{"formula": "HfZr5N6", "sg": "P-6m2, hexagonal", "case": "C incorporated on the N sublattice (site 1 of 3), 5.56% C substitution", "xc": "PBEsol", "D(E) averaged from about 0.4 eV below to about 0.4 eV above E_F [states/eV per atom]": 0.259}
{"formula": "Ti5CN4", "sg": "R-3m, rhombohedral", "case": "O incorporated on the N sublattice (site 2 of 2), 25% O substitution", "xc": "WC", "D(E) averaged from about 0.4 eV below to about 0.4 eV above E_F [states/eV per atom]": 0.451}
{"formula": "NbAl12", "sg": "Im-3, cubic", "xc": "PBEsol", "D(E) averaged from about 0.4 eV below to about 0.4 eV above E_F [states/eV per atom]": 0.463}
{"formula": "TaSiC2", "sg": "P3m1", "case": "Nb substituting for Ta, 1 in 9", "xc": "PBE", "D(E) averaged from about 0.4 eV below to about 0.4 eV above E_F [states/eV per atom]": 0.413}
{"formula": "VTiCN", "sg": "R3m, rhombohedral", "xc": "LAK", "D(E) averaged from about 0.4 eV below to about 0.4 eV above E_F [states/eV per atom]": 0.418}
{"formula": "body-centered cubic Li", "xc": "r2SCAN+D3(BJ)", "D(E) averaged from about 0.4 eV below to about 0.4 eV above E_F [states/eV per atom]": 0.430}
{"formula": "γ-Ni", "case": "substitutional Zn, 12.5% Zn substitution", "xc": "PBEsol", "D(E) averaged from about 0.4 eV below to about 0.4 eV above E_F [states/eV per atom]": 1.253, "degree of spin polarisation around E_F [%]": -42.41, "total spin magnetic moment of the cell [μB]": 3.041, "largest atomic spin magnetic moment [μB]": 0.474}
{"formula": "ZrSeTe", "sg": "P3m1, trigonal", "case": "neutral interstitial H, supercell size: 27 atoms", "xc": "SCAN", "D(E) averaged from about 0.4 eV below to about 0.4 eV above E_F [states/eV per atom]": 0.154}
{"formula": "CaCu5-type YCo5", "xc": "r²SCAN", "D(E) averaged from about 0.4 eV below to about 0.4 eV above E_F [states/eV per atom]": 1.047, "degree of spin polarisation around E_F [%]": -73.83, "largest atomic spin magnetic moment [μB]": 1.756, "experiment": "ordered moment 1.74 μB (CaCu5 type, for Co, neutron diffraction)"}
{"formula": "GeSiCSn", "sg": "R3m, rhombohedral", "case": "neutral Sn-on-Si antisite, supercell size: 28 atoms", "xc": "PBEsol", "D(E) averaged from about 0.4 eV below to about 0.4 eV above E_F [states/eV per atom]": 0.077}
{"formula": "CaN2", "sg": "I4/mmm, tetragonal", "case": "neutral Ca vacancy defect, supercell size: 24 atoms", "xc": "r²SCAN", "D(E) averaged from about 0.4 eV below to about 0.4 eV above E_F [states/eV per atom]": 0.443}
{"formula": "ThTiB4", "sg": "Cmmm, orthorhombic", "case": "neutral Ti vacancy defect, supercell size: 24 atoms", "xc": "r²SCAN", "D(E) averaged from about 0.4 eV below to about 0.4 eV above E_F [states/eV per atom]": 0.315}
{"formula": "Ti2Nb2CN3", "sg": "I4/mmm, tetragonal", "case": "W incorporated on the Nb sublattice, 1 of 8 replaced", "xc": "PBEsol", "D(E) averaged from about 0.4 eV below to about 0.4 eV above E_F [states/eV per atom]": 0.443}
{"formula": "FePt2Ni5", "sg": "P4/mmm, tetragonal", "case": "Pd incorporated on the Ni sublattice (next to 8 Ni and 4 Pt), 20% Pd substitution", "xc": "LDA", "D(E) averaged from about 0.4 eV below to about 0.4 eV above E_F [states/eV per atom]": 1.299, "degree of spin polarisation around E_F [%]": -27.56, "total spin magnetic moment of the cell [μB]": 5.922, "largest atomic spin magnetic moment [μB]": 2.779}
{"formula": "NbVC", "sg": "P3m1, trigonal", "case": "neutral vanadium vacancy defect, supercell size: 27 atoms", "xc": "PBEsol", "D(E) averaged from about 0.4 eV below to about 0.4 eV above E_F [states/eV per atom]": 0.684}
{"formula": "SnGe", "sg": "P21/m, monoclinic", "case": "neutral Ge vacancy defect (next to 1 Ge and 3 Sn), supercell size: 24 atoms", "xc": "PBE+D3", "D(E) averaged from about 0.4 eV below to about 0.4 eV above E_F [states/eV per atom]": 0.320}
{"formula": "Pt4Ni4Ge3Si5", "sg": "Pm, monoclinic", "xc": "PBE", "D(E) averaged from about 0.4 eV below to about 0.4 eV above E_F [states/eV per atom]": 0.292}
{"formula": "orthorhombic PdGe", "case": "(010) slab, film thickness 5.4 Å", "xc": "PBE", "D(E) averaged from about 0.4 eV below to about 0.4 eV above E_F [states/eV per atom]": 0.452}
{"formula": "W2MoGeSi5", "sg": "I4mm, tetragonal", "case": "neutral Si vacancy defect (site 2 of 5), supercell size: 36 atoms", "xc": "PBE", "D(E) averaged from about 0.4 eV below to about 0.4 eV above E_F [states/eV per atom]": 0.276}
{"formula": "Sr2N", "sg": "R-3m, rhombohedral", "case": "B incorporated on the N sublattice, 8.33% B substitution", "xc": "PBE+D3", "D(E) averaged from about 0.4 eV below to about 0.4 eV above E_F [states/eV per atom]": 0.454}
{"formula": "Ti3Al2N5", "sg": "C2/m", "xc": "PBEsol", "D(E) averaged from about 0.4 eV below to about 0.4 eV above E_F [states/eV per atom]": 0.322}
{"formula": "Mo6GaAl", "sg": "Pm-3, cubic", "xc": "PBE", "D(E) averaged from about 0.4 eV below to about 0.4 eV above E_F [states/eV per atom]": 0.437}
{"formula": "A15 Nb3Ga", "sg": "Pm-3n, cubic", "xc": "LDA", "D(E) averaged from about 0.4 eV below to about 0.4 eV above E_F [states/eV per atom]": 1.260}
{"formula": "Zr3CN", "sg": "R3c, rhombohedral", "xc": "LDA", "D(E) averaged from about 0.4 eV below to about 0.4 eV above E_F [states/eV per atom]": 0.616}